Calculations on the gas-phase dissociation GeMe3(OSiH3)⁺ → GeMe3⁺ + SiH3O with ωB97M-V//ωB97X-D3(BJ) (remark: not checked against measurements) yield a dissociation energy at 0 K of 1.81 eV.
Calculations on the gas-phase dissociation Si(OH)2(OMe)⁻ → Si(OH)(OMe) + OH⁻ with ωB97M-V//ωB97X-D3(BJ) (remark: not checked against measurements) yield a dissociation energy at 0 K of 2.98 eV.
With ωB97M-V//ωB97X-D3(BJ), we obtain for the gas-phase dissociation SiF2(NEtMe)⁺ → SiF2 + NEtMe⁺ (rearranged) (remark: not checked against measurements) a dissociation energy at 0 K of 0.10 eV.
Calculations on the gas-phase dissociation Ru(EtCp)Et(CO)2⁻ → Ru(EtCp)(CO)2⁻ + C2H5 with ωB97M-V//ωB97X-D3(BJ) (remark: not checked against measurements) yield a dissociation energy at 0 K of 0.61 eV.